{"compound": "In4PbBi3", "space_group": "#140", "method": "r²SCAN+rVV10", "rigidity modulus [GPa]": 12, "Young's modulus E [GPa]": 32}